First-principles data

| formula | symmetry | theory | result |
|---|---|---|---|
| Cu2Li8O5 | No. 87 | r²SCAN | density 3.26 g/cm³; energy above competing phases 24 meV/atom; cohesive energy 3.99 eV/atom |
| LaTeI | Pnma | r2SCAN+rVV10 | density 6.20 g/cm³; energy above competing phases 78 meV/atom; cohesive energy 4.49 eV/atom |
| Ba2InRh3 | No. 194 | r²SCAN | density 8.76 g/cm³; energy above competing phases 65 meV/atom; cohesive energy 4.08 eV/atom; states at Fermi level 0.53 per eV per atom |
| AsMn2NaTe | No. 107 | r2SCAN+rVV10 | density 4.62 g/cm³; cohesive energy 3.34 eV/atom |